Task: estimate the r2SCAN result for Co2GeO4 [Fd-3m].
Answer: lead of parallel spins over the best other order -108 meV per magnetic atom

Task: estimate the r2SCAN+rVV10 result for TiNb6C [I4/mmm].
Answer: density 7.86 g/cm³, energy above competing phases 105 meV/atom, cohesive energy 6.81 eV/atom and states at Fermi level 1.04 per eV per atom

Q: What does r2SCAN+rVV10 give for α-bismuth monobromide?
A: The density is 6.92 g/cm³, the energy above competing phases is 14 meV/atom and the cohesive energy is 2.54 eV/atom.

Q: What does r2SCAN+rVV10 give for rhombohedral Cs<sub>2</sub>SnGeBr<sub>6</sub> [R3m, No. 160]?
A: The density is 4.30 g/cm³, the energy above competing phases is 19 meV/atom and the cohesive energy is 3.09 eV/atom.